Simulation summary

When interstitial O next to interstitial O in 4H-SiC (P63mc) (4H polytype, charge +1, spin 1/2, about Cs symmetry, nucleus: C with 4 Si at 1.87 to 1.90 Å, 2.93 Å from the atom with the most spin, mean of 2 alike) is calculated with PBEsol on HSE06 geometries (remark: this charge is never the stable one), the isotropic ¹³C hyperfine coupling a is 12.6 MHz, the axial ¹³C hyperfine coupling b (A∥ = a + 2b) is 2.86 MHz and the net spin on the atom (in its Voronoi cell) is 0.025 electrons.